We ran DFT-r2SCAN on Ba4MnIr4Cu [P2/m] and found that its formation energy from the elements is -0.22 eV atom⁻¹.
When HfZr2Ge [P4_2/n, No. 86] is calculated with DFT-PBEsol, the formation energy from the elements is -0.56 eV atom⁻¹.
When ZnBe2O3 [Cmc21] is calculated with r2SCAN+rVV10, the formation energy from the elements is -2.55 eV atom⁻¹.
We ran r2SCAN+rVV10 on RbI [Cmcm, No. 63] and found that its formation energy from the elements is -1.70 eV atom⁻¹. When RbI (Fm-3m) is measured, the formation enthalpy is -328 kJ/mol (298 K).
We ran DFT-r2SCAN on Ir8Pd3Hg3ZnGa3Al6 [Pmm2, No. 25] and found that its formation energy from the elements is -0.70 eV atom⁻¹.
When Rb2CdO2 [P-62m] is calculated with DFT-r2SCAN, the formation energy from the elements is -1.00 eV atom⁻¹.
We ran DFT-PBEsol on ThC [P63/mmc] and found that its formation energy from the elements is -0.15 eV atom⁻¹. As measured, ThC (Fm-3m) has a formation enthalpy of -29.6 kcal/mol (298.15 K, combustion calorimetry).
When Mg3Al2O3N2 [R3m] is calculated with HSE06+D3, the formation energy from the elements is -2.35 eV atom⁻¹.
When Zr2PbN [P6_3/mmc, No. 194] is calculated with DFT-r2SCAN, the formation energy from the elements is -1.10 eV atom⁻¹.
We ran r2SCAN+rVV10 on CF2 [Pnma, No. 62] and found that its formation energy from the elements is -1.51 eV atom⁻¹.
We ran DFT-r2SCAN on Fe3Pt5Si [P4/mmm, No. 123] and found that its formation energy from the elements is -0.46 eV atom⁻¹.
When ordered Ba0.5Sr0.5I2 [P2_12_12_1, No. 19] is calculated with r2SCAN+rVV10, the formation energy from the elements is -2.00 eV atom⁻¹.
We ran DFT-r2SCAN on BaRh2Ge2 [I4/mmm, No. 139] and found that its formation energy from the elements is -0.82 eV atom⁻¹.
We ran DFT-r2SCAN on KIr3O6 [Cmcm, No. 63] and found that its formation energy from the elements is -0.95 eV atom⁻¹.
When Nb4O7 [P-1, No. 2] is calculated with DFT-r2SCAN, the formation energy from the elements is -2.61 eV atom⁻¹.
When BaZrN2 [P4/nmm, No. 129] is calculated with HSEsol, the formation energy from the elements is -1.48 eV atom⁻¹.
When MnTi3O8 [Cmmm, No. 65] is calculated with r2SCAN+U, the formation energy from the elements is -2.92 eV atom⁻¹.
When NiPb2 [I4/mcm, No. 140] is calculated with DFT-r2SCAN, the formation energy from the elements is 0.14 eV atom⁻¹.
We ran DFT-PBEsol on KY4Ge5 [Cmcm, No. 63] and found that its formation energy from the elements is -0.79 eV atom⁻¹.
We ran DFT-r2SCAN on NbRh4Ga3 [P2_1/m, No. 11] and found that its formation energy from the elements is -0.68 eV atom⁻¹.
When CdIn2GeN4 [Pmn2_1, No. 31] is calculated with DFT-r2SCAN, the formation energy from the elements is -0.11 eV atom⁻¹.
When GaAl6Sb7 [R3, No. 146] is calculated with r2SCAN+rVV10, the formation energy from the elements is -0.23 eV atom⁻¹.
When Li4NiFeSc4O10 [C2/c, No. 15] is calculated with r2SCAN+U, the formation energy from the elements is -2.91 eV atom⁻¹.
When TaIr7 [Fm-3m, No. 225] is calculated with DFT-r2SCAN, the formation energy from the elements is -0.33 eV atom⁻¹.